## ordered Mg0.5Cd0.5S0.5Se0.5 (Cm, #8), (0 1 0) slab, 10.4 Å film
DFT (r2SCAN) results
electron affinity: 3.66 eV

## In3N2P (Imm2), (100) surface, 3.7 Å film
hybrid DFT (HSE06) results
electron affinity: 3.55 eV

## CuGaOS (P21/c), (001) surface, 5.9 Å film
hybrid DFT (HSE06) results
electron affinity: 3.29 eV

## PdSeO3, P substituting for O (3-fold site) in a sheet, 1 in 18
DFT (PBEsol) results
remark: doubtful
electron affinity: 4.37 eV

## ordered Cd0.75Hg0.25S (Pmn2_1, #31), (1 1 0) slab, 10.8 Å film
HSEsol results
electron affinity: 4.28 eV

## RbNbS3 (Cmc2_1, #36), (0 1 0) slab, 6.1 Å film
DFT (r2SCAN) results
electron affinity: 4.43 eV

## Ge6SnSe8, point defect Sn_{Se}[0] (next to 2 Ge and 1 Sn) in a sheet, 30-atom cell
HISS results
electron affinity: 4.47 eV

## Ga2Ti2O7 (P2_1/c, #14), (0 1 0) slab, 14.7 Å film
DFT (r2SCAN) results
electron affinity: 4.12 eV

## InGaAlP3 (Cmc21), (110) surface, 11.6 Å film
DFT (PBEsol) results
electron affinity: 3.91 eV

## CuC2NH2Br, 2D slab
DFT (r2SCAN) results
electron affinity: 3.68 eV

## Rb5Au3O2 (Pbam, #55), (1 0 0) slab, 7.3 Å film
AM05 results
electron affinity: 1.51 eV

## Cu2SiS3, (010)-oriented film, about 11 Å thick (on the ordered crystal's own axes), with Se for the outermost S
DFT (r2SCAN) results
electron affinity: 4.10 eV